DFT results

crystal	space group	system	functional	remark	WF [eV]
HfTaSe$_{4}$	No. 10	2D form, 3 layers	r²SCAN+rVV10	-	4.92
(001)-oriented MoSi2-type Au$_{2}$Al surface	No. 139	4.4 Å film	PW91	-	4.34
PdAs$_{2}$	-	(001)-oriented film, about 9 Å thick, with Bi for the outermost As	r2SCAN	-	4.43
BiCrS$_{2}$Br$_{2}$	No. 25	2D form, 1 layer	vdW-DF2	doubtful	6.43